DFT results

- Sr4MgRe2O12 (space group R-3m), electrons: r2SCAN with spin–orbit coupling maximum power factor divided by relaxation time at 300 K 22 ×10¹⁰ W/(m K² s), maximum power factor divided by relaxation time at 600 K 28 ×10¹⁰ W/(m K² s), maximum power factor divided by relaxation time at 900 K 28 ×10¹⁰ W/(m K² s)
- KY(BH₄)₄ (potassium yttrium borohydride) (space group Cmcm, orthorhombic), electrons in the conduction band: HSE06 with spin–orbit coupling maximum power factor divided by relaxation time at 300 K 8.3 ×10¹⁰ W/(m K² s), maximum power factor divided by relaxation time at 600 K 18 ×10¹⁰ W/(m K² s), maximum power factor divided by relaxation time at 900 K 21 ×10¹⁰ W/(m K² s)